First-principles data

Compound & Method & Remark & Energy barrier for migration along [-111] of the pair formed by Zn on a Rh site and a Rh vacancy [eV] & Energy barrier for migration along [1-45] of the pair formed by Zn on a Rh site and a Rh vacancy [eV] & Zn interstitial(cy) migration barrier along [-111] [eV] \\
\hline
Zn diffusing along the Σ7 (321) grain boundary with symmetric tilt about [-111] in face-centred cubic Rh & r²SCAN & this method missed its lab check & 0.95 & 0.95 & 1.61 \\